With LAK on r2SCAN geometries, we obtain for an O atom (neighbours Ga at 1.85 Å (which has 3 O), Zn at 1.94 Å (4 O), In at 2.19 Å (6 O), Zn at 2.34 Å (4 O); 2.92 Å from the defect) at an O vacancy (charge +1; the missing O was bonded to 2 Ga and 1 Zn; nearest metals Ga at 1.8 Å, Ga at 2.0 Å, Zn at 2.5 Å, Zn at 3.1 Å and In at 3.3 Å) in melt-quenched amorphous InGaZnO4 (quench rate 270 K/ps) (remark: a learned potential made the glass; this form is never the stable one in HSE06) a net s spin on the atom (in its PAW sphere) of 0.003 electrons and a net p spin on the atom (in its PAW sphere) of 0.041 electrons.
Calculations on an O atom (neighbours Zn at 1.96 Å (which has 4 O), Zn at 2.01 Å (4 O), In at 2.09 Å (4 O), In at 2.35 Å (5 O); 2.66 Å from the defect) at an O vacancy (charge +1; the missing O was bonded to 2 In and 2 Zn; nearest metals In at 2.0 Å, Zn at 2.1 Å, In at 2.2 Å, Zn at 2.9 Å and Zn at 3.5 Å) in amorphous oxide of In and Zn in the atomic ratio 1:2 with r2SCAN (remark: a learned potential made the glass; it may ionize in a larger cell; this form is never the stable one in HSE06) yield a net s spin on the atom (in its PAW sphere) of 0.006 electrons and a net p spin on the atom (in its PAW sphere) of 0.034 electrons.